First-principles data

At the PW91 level, ordered Sn₀.₅Si₀.₅C (P3m1, #156) shows a m_h* (harmonic average over directions) of 0.447 m_0.
According to LDA, SrLaFe₂O₆ (P4/mmm, #123) (spins ferromagnetic) has a net magnetization of 0.61 Bohr magnetons per atom.
According to GGA-PBEsol, rhombohedral nickel subsulfide has a density of electronic states g(E) within roughly 0.2 eV on either side of the Fermi level of 0.413 states/eV per atom.
At the r²SCAN level, LuYAg₆ (R3̄m, #166) (remark: doubtful: it includes the strain energy of another functional's geometry) shows an enthalpy of formation of -0.20 eV atom⁻¹.